rev-vdW-DF2 gives lone iridium adatom on suspended monolayer 1H-TaS₂ with one oxygen dopant replacing an S atom of the upper face (in the ground-state configuration) a μ_Ir (Hirshfeld) of 0.00 μB and a net spin moment of 0 μB.

r2SCAN+rVV10 gives single Ir atom on Se-deficient freestanding monolayer GaSe, one Se atom removed from the top surface (at the top of the penetration barrier) (remark: the spin state depends on the k-mesh) a μ_Ir (Hirshfeld) of 1.49 μB and a net spin moment of 3 μB.